Simulation summary

alpha-alumina, substitutional Fe on the Al site, charge +2, spin 3/2, about C3 symmetry, nucleus: Al with 6 O at 1.82 to 2.03 Å, 2.68 Å from the atom with the most spin / DD-PBE0 on HSE06 geometries (remark: the isotropic part lacks core polarization) / isotropic hyperfine parameter a for ²⁷Al: 1.95 MHz / ²⁷Al anisotropic hyperfine constant b (A∥ = a + 2b): 1.14 MHz
non-crystalline In–Ga–Zn oxide with [In]:[Ga]:[Zn] = 2:1:2, O atom (neighbours Ga at 1.86 Å (which has 3 O), Zn at 2.12 Å (5 O), In at 2.20 Å (5 O), In at 2.20 Å (6 O); 2.69 Å from the defect) at an O vacancy (charge +1; the missing O was bonded to 2 Ga and 1 Zn; nearest metals Ga at 1.6 Å, Ga at 1.9 Å, Zn at 2.1 Å, Zn at 3.0 Å and In at 3.2 Å) / r2SCAN (remark: not checked against measurements; a learned potential made the glass; this form is never the stable one in HSE06) / oxygen-17 isotropic hyperfine coupling (HFC): -41.5 MHz / ¹⁷O hyperfine principal value (smallest in magnitude): -32.7 MHz / ¹⁷O hyperfine tensor eigenvalue of second-largest magnitude: -32.9 MHz / ¹⁷O hyperfine principal value (largest in magnitude): -58.9 MHz